First-principles data

* Hf3VC2As2 (space group #156), neutral hydrogen interstitial, 32-atom cell: LDA DOS within ~0.4 eV of EF 0.417 states/eV per atom
* URuB4 (space group #65), neutral missing boron atom (site 2 of 3), 24-atom cell, from the pure elements: HSE (remark: doubtful: it includes the strain energy of another functional's geometry) formation enthalpy 0.59 eV